Calculations on C11H18O4 in P-1, no. 2 with r2SCAN+rVV10 yield a minimum carbon–hydrogen bond distance d_min of 1.09 Å and a minimum carbon–oxygen bond distance d_min of 1.21 Å.
Calculations on Y2FeCu in Amm2 with r²SCAN yield a minimum iron–copper bond distance d_min of 2.46 Å, a minimum yttrium–copper bond distance d_min of 2.98 Å and a minimum yttrium–iron bond distance d_min of 2.99 Å.
With r²SCAN, we obtain for MnIr2Te6 in C2/m, no. 12 a minimum iridium–tellurium bond distance d_min of 2.64 Å and a minimum manganese–tellurium bond distance d_min of 2.69 Å.
Calculations on C8H6Br2I3S6 in Cmcm, no. 63 with r2SCAN+rVV10 yield a minimum carbon–hydrogen bond distance d_min of 1.09 Å, a C–C nearest-neighbor distance of 1.35 Å, a minimum carbon–sulfur bond distance d_min of 1.72 Å, a minimum carbon–bromine bond distance d_min of 1.87 Å and an I–I nearest-neighbor distance of 2.93 Å.
Calculations on CaMg2Zn10 in Fmmm, no. 69 with r²SCAN yield a Zn–Zn nearest-neighbor distance of 2.57 Å, a minimum magnesium–zinc bond distance d_min of 2.69 Å and a minimum calcium–zinc bond distance d_min of 3.17 Å.
Calculations on Li3Sc3ZrSe8 in R-3m with r²SCAN yield a minimum zirconium–selenium bond distance d_min of 2.70 Å, a minimum scandium–selenium bond distance d_min of 2.71 Å and a minimum lithium–selenium bond distance d_min of 2.78 Å.
Calculations on RbPuTeBr2 in Cmcm, no. 63 with r2SCAN+rVV10 yield a minimum plutonium–bromine bond distance d_min of 2.84 Å, a minimum plutonium–tellurium bond distance d_min of 3.16 Å and a minimum rubidium–bromine bond distance d_min of 3.38 Å.
With r2SCAN+rVV10, we obtain for Ba2BiBr in R-3m, no. 166 a minimum barium–bismuth bond distance d_min of 3.45 Å and a minimum barium–bromine bond distance d_min of 3.53 Å.
Calculations on LaCeTi2O6 in Pmn21, no. 31 with r2SCAN+U yield a minimum titanium–oxygen bond distance d_min of 2.03 Å, a minimum cerium–oxygen bond distance d_min of 2.37 Å and a minimum lanthanum–oxygen bond distance d_min of 2.40 Å.
With r²SCAN, we obtain for CaCdSn in P-62m, no. 189 a minimum cadmium–tin bond distance d_min of 2.92 Å and a minimum calcium–tin bond distance d_min of 3.26 Å.
Calculations on alpha-VTeO4 with r2SCAN+U+rVV10 yield a minimum vanadium–oxygen bond distance d_min of 1.63 Å and a minimum tellurium–oxygen bond distance d_min of 1.86 Å.
With r²SCAN, we obtain for Ca3Ni6As5 in Pmmn, no. 59 a minimum nickel–arsenic bond distance d_min of 2.33 Å, a Ni–Ni nearest-neighbor distance of 2.48 Å, a minimum calcium–arsenic bond distance d_min of 2.96 Å and a minimum calcium–nickel bond distance d_min of 2.99 Å.
Calculations on RhRuO4 in I41md, no. 109 with r²SCAN yield a minimum ruthenium–oxygen bond distance d_min of 1.94 Å and a minimum rhodium–oxygen bond distance d_min of 1.96 Å.
Calculations on K2TiSnO4 in Pmmn, no. 59 with r²SCAN yield a minimum titanium–oxygen bond distance d_min of 1.79 Å, a minimum tin–oxygen bond distance d_min of 2.05 Å and a minimum potassium–oxygen bond distance d_min of 2.77 Å.
Calculations on Eu4N2BrCl in P-6m2, no. 187 with r²SCAN yield a minimum europium–nitrogen bond distance d_min of 2.54 Å, a minimum europium–chlorine bond distance d_min of 3.06 Å and a minimum europium–bromine bond distance d_min of 3.17 Å.
Calculations on La4RhIrSe2 in P2/m with r2SCAN+rVV10 yield a minimum lanthanum–iridium bond distance d_min of 2.90 Å, a minimum lanthanum–rhodium bond distance d_min of 2.91 Å and a minimum lanthanum–selenium bond distance d_min of 3.13 Å.
With r²SCAN, we obtain for Ni3AuBi8 in R-3, no. 148 a minimum nickel–bismuth bond distance d_min of 2.64 Å and a minimum gold–bismuth bond distance d_min of 2.91 Å.
With r²SCAN, we obtain for Cs2Pt3PaO12 in R-3m, no. 166 a minimum platinum–oxygen bond distance d_min of 1.95 Å, a minimum protactinium–oxygen bond distance d_min of 2.13 Å and a minimum cesium–oxygen bond distance d_min of 3.12 Å.
Calculations on RbNaOsF6 in P312, no. 149 with r²SCAN yield a minimum osmium–fluorine bond distance d_min of 1.95 Å, a minimum sodium–fluorine bond distance d_min of 2.30 Å and a minimum rubidium–fluorine bond distance d_min of 2.81 Å.
With r2SCAN+U+rVV10, we obtain for LaAg2MnCl8 in P-1, no. 2 a minimum manganese–chlorine bond distance d_min of 2.29 Å, a minimum silver–chlorine bond distance d_min of 2.50 Å and a minimum lanthanum–chlorine bond distance d_min of 2.76 Å.
Calculations on GaSBr7 in Pc, no. 7 with r2SCAN+rVV10 yield a minimum sulfur–bromine bond distance d_min of 2.22 Å and a minimum gallium–bromine bond distance d_min of 2.32 Å.
Calculations on Sr3Y3ScS8 in R-3m, no. 166 with r²SCAN yield a minimum scandium–sulfur bond distance d_min of 2.66 Å, a minimum yttrium–sulfur bond distance d_min of 2.76 Å and a minimum strontium–sulfur bond distance d_min of 2.94 Å.
Calculations on MgZn12Ga6 in R-3, no. 148 with r²SCAN yield a minimum zinc–gallium bond distance d_min of 2.73 Å, a Zn–Zn nearest-neighbor distance of 2.75 Å and a minimum magnesium–zinc bond distance d_min of 2.79 Å.
Calculations on BaCa2PdO5 in Immm with r²SCAN yield a minimum palladium–oxygen bond distance d_min of 1.95 Å, a minimum calcium–oxygen bond distance d_min of 2.30 Å and a minimum barium–oxygen bond distance d_min of 2.89 Å.